Computed values

Zn3As2O6 (P21/c) was studied in TM, where its computed bandgap energy equals 3.69 eV.
Within hybrid DFT (HSE06), a (101) slab of Na2PdH4 (I4/mmm) (12.3 Å film) is found to have a computed bandgap energy of 3.74 eV.
A (101) slab of UCuSb2 (P4/nmm) (3.9 Å film) was studied in BEEF-vdW, where its computed bandgap energy equals 0.00 eV.
Within BEEF-vdW, a (11-20) slab of Sc2InSe (P6_3/mmc) (3.6 Å film) is found to have a computed bandgap energy of 0.00 eV.
LaAlPbGe (P3m1) was studied in HSEsol, where its computed bandgap energy equals 0.00 eV.
Within LAK, PdPt3Sn8 (Pm-3m) is found to have a computed bandgap energy of 0.00 eV.
Within DFT (r2SCAN), the (110) surface of Ca2LaRh (Cmcm) (11.2 Å film) is found to have a computed bandgap energy of 0.00 eV.
Within DFT (r2SCAN), CaZrGe2O7 (C2) (remark: doubtful: two programs disagree under PBEsol) is found to have a computed bandgap energy of 4.76 eV.
Within r2SCAN+D3(BJ), a (010) slab of Sc6Se2S3 (C2/m) (11.0 Å film) is found to have a computed bandgap energy of 0.00 eV.
Within GFN1-xTB (tight binding), ordered NbMo0.5W0.5Se4 (Pmm2) is found to have a computed bandgap energy of 0.00 eV.
A (11-20) slab of RbCrVCl6 (P312) (12.4 Å film) was studied in HSE12s (remark: doubtful: the result may owe much to the strain of another method's geometry), where its computed bandgap energy equals 0.89 eV.
The (110) surface of Ru4RhPt3 (P4mm) (9.5 Å film) was studied in DFT (LDA), where its computed bandgap energy equals 0.00 eV.